Computed values

According to rev-vdW-DF2, Hg3MgO4 (space group I4/mmm, No. 139) has a calculated band gap of 0.00 eV. According to SG4, Al2In3N8Sc3 (space group P2/m, No. 10) (-3% uniaxial deformation along [010]) has a calculated band gap of 1.75 eV.